At the r²SCAN level, Ge (Fd-3m) substitutionally doped with 1.4×10²¹ cm⁻³ Bi (3.12 at.%) (periodically doped with neutral impurities, r2SCAN cell parameters from before doping, excluding SOC, CB edge read at the L point) (remark: the same calculation in HSE06 missed its lab check) shows a BM shift (undoped host, RBA, same electron density n) of 0.639 eV, an electron optical mass (pristine host, rigid-band model, same carrier concentration) of 0.202 m₀ and a rigid-band unscreened plasma energy of the pristine host at equal electron density of 3.05 eV.
According to PBEsol on HSE06 geometries, a defect pair of a Si-site vacancy and F on the C site in 4H-silicon carbide (polytype: 4H, defect charge: +2, total spin: 3/2, Si site: hexagonal, C site: quasi-cubic, approx. defect point group: Cs) (remark: a state with opposed spins is lower; not HSE06's ground state) has a total spin-up minus spin-down population of the C atoms of 2.73 electrons, a total spin-up minus spin-down population of the F atoms of 0.02 electrons and a total spin-up minus spin-down population of the Si atoms of 0.24 electrons.
At the ωB97M-V//ωB97X-D3(BJ) level, gaseous InH2(NEtMe) (name: (ethylmethylamido)dihydridoindium) shows an In 5p character of the excess-electron orbital in the relaxed anion of 60 %, an In 5s character of the excess-electron orbital in the relaxed anion of 16 %, a H 1s character of the excess-electron orbital in the relaxed anion of 10 %, a N 2p character of the excess-electron orbital in the relaxed anion of 9 %, a proportion of the added electron's orbital lying outside the occupied shells of the free atoms at the optimized anion geometry of 5 % and a root-mean-square (RMS) radius of the orbital occupied by the extra electron in the geometry-optimized anion of 2.3 Å.
According to B2GP-PLYP-D3(BJ)//ωB97X-D3(BJ), Cl atom elimination from TiHCl$_{3}$ upon gas-phase electron capture to leave the TiHCl$_{2}$⁻ anion (remark: not checked against measurements) has a thermochemical threshold at 0 K of 2.54 eV.